DFT results

crystal; case; functional; remark; energy relative to AbbA BaaB stacking [meV per unit cell]; spacing of the atomic planes bounding the van der Waals gap [Å]
bilayer of GaSe-type In2SeTe (Se-In-In-Te from the bottom) on GaSe-type In2SeTe (Te-In-In-Se from the bottom) midway between AbbA BaaB and AbbA CbbC stacking; stacking listed bottom to top, anions in uppercase; DFT (LDA); not checked against measurements; 18.83; 2.957